Simulation summary

[r²SCAN with HSE06 band edges] Au₂SrO₄ (space group I4₁/a, No. 88), nitrogen substituting for oxygen (N_O): transition level ε(+1/0) measured from the VBM = 0.49 eV, transition level ε(+1/0) measured down from the CBM = 2.76 eV, transition level ε(0/−1) measured from the VBM = 2.56 eV, transition level ε(0/−1) measured down from the CBM = 0.70 eV
[r²SCAN with HSE06 band edges] NbCuO₃ (space group C2/m, No. 12), nitrogen substituting for oxygen (N_O), Wyckoff position 4i (0.13, 0, 0.44) (remark: further charges may be stable): transition level ε(0/−1) measured from the VBM = 0.48 eV, transition level ε(0/−1) measured down from the CBM = 1.72 eV
[r²SCAN+rVV10 with HSE06 band edges] InGeS₃ (space group P3̄1m, No. 162), arsenic substituting for sulfur (As_S): transition level ε(0/−1) measured from the VBM = 1.05 eV, transition level ε(0/−1) measured down from the CBM = 0.86 eV
[HSE06] Zn₄CdSe₅ (space group I4̄m2, No. 119), selenium-site vacancy (V_Se), Wyckoff 4f, x = 0, y = 0.5, z = 0.06 (remark: further charges may be stable): transition level ε(+2/0) measured from the VBM = 0.98 eV, transition level ε(+2/0) measured down from the CBM = 1.13 eV
[r²SCAN with HSE06 band edges] CdGa4P4S (space group R3m), C on P's site, site 3a at 0 0 0.25: transition level ε(0/−1) measured from the VBM = 0.06 eV, transition level ε(0/−1) measured down from the CBM = 2.30 eV
[HSE06] clinopyroxene MgGeO₃, germanium-site vacancy (V_Ge) (remark: further charges may be stable): transition level ε(+2/+1) measured from the VBM = 0.95 eV, transition level ε(+2/+1) measured down from the CBM = 3.64 eV, transition level ε(+1/0) measured from the VBM = 1.23 eV, transition level ε(+1/0) measured down from the CBM = 3.36 eV, transition level ε(0/−1) measured from the VBM = 2.49 eV, transition level ε(0/−1) measured down from the CBM = 2.10 eV
[PBE0] HfO2 (space group Pca21), vacancy of Hf next to a vacancy of O (remark: v_Hf–v_O(-4) may not be converged; v_Hf–v_O(-6) may not be converged): transition level ε(−4/−6) measured from the VBM = 6.17 eV
[r²SCAN+rVV10 with HSE06 band edges] ScAgBaSe₃ (space group P2₁/m, No. 11), fluorine substituting for selenium (F_Se), Wyckoff 2e, x = 0.54, y = 0.25, z = 0.36: transition level ε(+1/0) measured from the VBM = 1.39 eV, transition level ε(+1/0) measured down from the CBM = 0.03 eV